Simulation summary

* amorphous Ru₃₇Ta₃₇N₂₆ with one Ru atom replaced by P, site-averaged: RPBE on r²SCAN geometries (remark: not checked against measurements; a learned potential made the glass; only 1 site gave a value; sites were chosen for an easy hop of the host's atom) impurity–vacancy binding energy with a neighboring V_Ru (positive values mean attraction) 0.15 eV, difference in vacancy-mediated diffusion activation energy from Ru self-diffusion, taken as barrier difference less vacancy binding energy -0.13 eV
* amorphous Ru₄₆W₂₈N₂₆ with one Ru atom replaced by Nb, site-averaged: RPBE on r²SCAN geometries (remark: not checked against measurements; a learned potential made the glass; only 1 site gave a value; sites were chosen for an easy hop of the host's atom) impurity–vacancy binding energy with a neighboring V_Ru (positive values mean attraction) 0.23 eV, difference in vacancy-mediated diffusion activation energy from Ru self-diffusion, taken as barrier difference less vacancy binding energy -1.14 eV
* amorphous Ru₅₀Zr₅₀ with one Ru atom replaced by Sn, site-averaged: RPBE on r²SCAN geometries (remark: not checked against measurements; a learned potential made the glass; some hops differ from the host atom's; sites were chosen for an easy hop of the host's atom) impurity–vacancy binding energy with a neighboring V_Ru (positive values mean attraction) 0.11 eV
* substitutional vanadium on an ruthenium site in a-Ru₇₂B₂₈, site-averaged: r²SCAN (remark: not checked against measurements; a learned potential made the glass; sites were chosen for an easy hop of the host's atom) impurity–vacancy binding energy with a neighboring V_Ru (positive values mean attraction) -0.02 eV, E_m into a neighbouring V_Ru 0.62 eV
* amorphous Ru₇₂B₂₈ with one Ru atom replaced by Ge, site-averaged: PBEsol on r²SCAN geometries (remark: not checked against measurements; a learned potential made the glass; some hops don't start from their lowest state; some hops differ from the host atom's; sites were chosen for an easy hop of the host's atom) impurity–vacancy binding energy with a neighboring V_Ru (positive values mean attraction) 0.45 eV
* Pd on Ru's site in amorphous Ru50Ti50, mean over sites: PBEsol on r²SCAN geometries (remark: not checked against measurements; a learned potential made the glass; sites were chosen for an easy hop of the host's atom) impurity–vacancy binding energy with a neighboring V_Ru (positive values mean attraction) 0.06 eV, E_m into a neighbouring V_Ru 0.42 eV
* amorphous Ru₈₀P₂₀ with one Ru atom replaced by Bi, site-averaged: PBEsol on r²SCAN geometries (remark: not checked against measurements; a learned potential made the glass; some hops differ from the host atom's; sites were chosen for an easy hop of the host's atom) impurity–vacancy binding energy with a neighboring V_Ru (positive values mean attraction) 0.98 eV